- Cr4RhSn3P8O32 (Cm, No. 8): r2SCAN+U ΔH_f -2.22 eV atom⁻¹